First-principles data

## L11 CuPt in R-3m
PW91 results
mean magnitude of the group velocity on the Fermi surface: 7.593 10⁵ m/s
total-energy difference E − E_Cmmm: -58.82 meV atom⁻¹

## rhombohedral TaInO2 in R-3m
GGA-PBEsol results
remark: doubtful
mean magnitude of the group velocity on the Fermi surface: 6.123 10⁵ m/s

## δ′-niobium(III) nitride
SCAN results
remark: doubtful
mean magnitude of the group velocity on the Fermi surface: 4.702 10⁵ m/s

## rhombohedral GaInNSb in R3m
GGA-PBEsol results
remark: doubtful
mean magnitude of the group velocity on the Fermi surface: 4.472 10⁵ m/s

## trigonal BiSnBr in P3m1
PBE+D3(BJ) results
mean magnitude of the group velocity on the Fermi surface: 3.747 10⁵ m/s

## B11 TiAg in P4/nmm
TPSS results
remark: doubtful
mean magnitude of the group velocity on the Fermi surface: 3.715 10⁵ m/s

## hexagonal hafnium(III) nitride in P63/mmc
GGA-PBE results
remark: doubtful: the k-mesh, or the interpolation on it, may be too coarse
mean magnitude of the group velocity on the Fermi surface: 4.839 10⁵ m/s

## rhombohedral AgSbTeSe in R3m
LDA results
mean magnitude of the group velocity on the Fermi surface: 5.283 10⁵ m/s

## Ag2InSn in P-6m2
r²SCAN results
remark: doubtful
mean magnitude of the group velocity on the Fermi surface: 9.844 10⁵ m/s

## L12 trinickel silicide
r²SCAN results
mean magnitude of the group velocity on the Fermi surface: 1.723 10⁵ m/s

## tetragonal tantalum diarsenide in I4/mmm, fixed WAs2 cell
LDA (VWN)+SOC results
remark: doubtful
mean magnitude of the group velocity on the Fermi surface: 4.719 10⁵ m/s

## cubic In3Mg in Pm-3m, fixed NaIn3 cell
GGA-PBEsol results
remark: doubtful
mean magnitude of the group velocity on the Fermi surface: 12.61 10⁵ m/s

## hexagonal columbium carbide in P63/mmc
GGA-PBE results
remark: doubtful
mean magnitude of the group velocity on the Fermi surface: 4.243 10⁵ m/s

## rhombohedral FeCo in R-3m
GGA-PBEsol results
mean magnitude of the group velocity on the Fermi surface: 2.888 10⁵ m/s
max. atomic spin moment m_s: 2.519 Bohr magnetons
total-energy difference E − E_Amm2: 69.48 meV atom⁻¹
experiment: Fe0.5Co0.5 (alloy): ordered moment 2.9 μB (for Fe, neutron diffraction)

## trigonal titanium(IV) selenide in P-3m1, fixed HfSe2 cell
rev-vdW-DF2 results
mean magnitude of the group velocity on the Fermi surface: 2.474 10⁵ m/s

## AuAg3 in Cmmm, +3% uniaxial strain along [001], other dimensions held
rSCAN results
remark: doubtful
mean magnitude of the group velocity on the Fermi surface: 11.67 10⁵ m/s

## NiGaZn2 in P4/mmm, +1% biaxial strain in the (001) plane
GGA-PBEsol results
remark: doubtful
mean magnitude of the group velocity on the Fermi surface: 6.878 10⁵ m/s

## SnAu in P63/mmc
WC results
remark: doubtful
mean magnitude of the group velocity on the Fermi surface: 7.893 10⁵ m/s

## hexagonal CuNi in P-6m2
SCAN results
mean magnitude of the group velocity on the Fermi surface: 3.700 10⁵ m/s

## hexagonal HgAg2 in P-6m2
LDA results
remark: doubtful
mean magnitude of the group velocity on the Fermi surface: 12.09 10⁵ m/s

## body-centered cubic gold
LDA results
mean magnitude of the group velocity on the Fermi surface: 14.22 10⁵ m/s
C11: 186.2 GPa
C12: 196.7 GPa
C44: 78.91 GPa

## B2 AlIr
TPSS results
mean magnitude of the group velocity on the Fermi surface: 4.710 10⁵ m/s

## VMn in Pm-3m, +5.4% shear strain between [001] and [110]
AM05 results
mean magnitude of the group velocity on the Fermi surface: 4.918 10⁵ m/s

## monoclinic ordered Ga0.5Al0.5 in C2/m, +1% (001) biaxial strain
GGA-PBEsol results
mean magnitude of the group velocity on the Fermi surface: 13.05 10⁵ m/s
strain energy per atom: 1.366 meV atom⁻¹
direction-averaged in-plane stress σ_ip (positive for tension): 1.332 GPa

## anti-CdI2-type ditantalum carbide, +1% (0001) biaxial strain
GGA-PBEsol results
remark: doubtful
mean magnitude of the group velocity on the Fermi surface: 4.009 10⁵ m/s

## orthorhombic VTiSi2 in Cmmm
GGA-PBEsol results
remark: doubtful
mean magnitude of the group velocity on the Fermi surface: 3.316 10⁵ m/s

## Ag in Fm-3m
r²SCAN results
mean magnitude of the group velocity on the Fermi surface: 14.67 10⁵ m/s
G_H: 28.72 GPa
Young's modulus (Voigt–Reuss–Hill average): 78.86 GPa
C11: 123.5 GPa
C12: 93.24 GPa
C44: 44.06 GPa
experiment: shear modulus 28 GPa (approximate), Young's modulus 83 GPa (bulk reference value), C11 124 GPa (A1, single crystal, 298 K, adiabatic), C12 93.4 GPa (single crystal, 293 K), C44 45.3 GPa (single crystal, 298 K)

## tetragonal Ru2TaTi in P4/mmm, +1% (001) biaxial strain
GGA-PBEsol results
mean magnitude of the group velocity on the Fermi surface: 3.055 10⁵ m/s
strain energy per atom: 1.664 meV atom⁻¹
direction-averaged in-plane stress σ_ip (positive for tension): 1.494 GPa

## L12 ZnPt3 in Pm-3m
AM05 results
remark: doubtful
mean magnitude of the group velocity on the Fermi surface: 4.075 10⁵ m/s

## hexagonal GaC in P63/mmc
WC results
remark: doubtful
mean magnitude of the group velocity on the Fermi surface: 7.204 10⁵ m/s

## rhombohedral ordered Hf0.5Ti0.5Si in R-3m
GGA-PBE results
mean magnitude of the group velocity on the Fermi surface: 4.025 10⁵ m/s
intraband plasma frequency ω_p (isotropic average): 2.416 eV
ħω_p,ab: 2.254 eV
Drude ħω_p (c-axis component): 2.710 eV
ρ × λ (directional average): 45.15 10⁻¹⁶ Ω m²
ρ_0λ within the basal plane: 50.12 10⁻¹⁶ Ω m²

## trigonal titanium disulphide in P-3m1, +2.4% (0001) biaxial strain
LDA results
mean magnitude of the group velocity on the Fermi surface: 3.266 10⁵ m/s
strain energy per atom: 11.51 meV atom⁻¹
direction-averaged in-plane stress σ_ip (positive for tension): 4.285 GPa